chlorinated m-HfO2(-111) with 9.2 Cl/nm², ligand transfer Cl* + Zn(CH3)2 → CH3* + ZnCl(CH3), which hands CH3 to a top Hf atom (originally bonded to 4 O and 3 Cl), 1.31 nm² cell | ωB97M-V//r2SCAN+rVV10 (remark: not checked against measurements; a far lower form of the product probably exists; includes the strain of a crowded layer; the product has a lower form) | reaction energy (from the separated reactants to the separated products): 1.50 eV | desorption energy of the gaseous product: 0.99 eV